Simulation summary

crystal  space group  functional  lowest optical phonon at the zone centre (negative if imaginary) [cm⁻¹]
MgMoO6Pb2  No. 225  MACE-MPA-0 (machine-learned potential)  -140.7